DFT results

Formula, Space group, System, Functional, Remark, Principal ⁹¹Zr hyperfine value (smallest in size) [MHz], Principal ⁹¹Zr hyperfine value (middle in size) [MHz], Principal ⁹¹Zr hyperfine value (largest in size) [MHz]
HfZrO4 (HZO), Pc, "F_{O}–Y_{Hf} center, polar orthorhombic phase, Hf and Zr in alternate (001) planes, charge +1, spin 1/2, on the O site with 2 Hf and 1 Zr at a mean 2.11 Å, about C1 symmetry, nucleus: Zr with 7 O at 2.05 to 2.24 Å, 2.17 Å from the atom with the most spin", HSE06 hybrid DFT, "a lower, rearranged state exists; the isotropic part is numerically unsure by about 3 MHz; the isotropic part lacks core polarization", 10.6, 12.0, 12.9
monoclinic zirconia, P21/c, "Ta_{Zr}–Y_{Zr} center, charge -1, spin 1/2, about C1 symmetry, nucleus: Zr with 7 O at 2.01 to 2.31 Å, 3.93 Å from the atom with the most spin", HSE06 hybrid DFT, hardly checked against measurements for such a metal; the isotropic part is numerically unsure by about 3 MHz; the isotropic part lacks core polarization, 2.23, 3.59, 5.65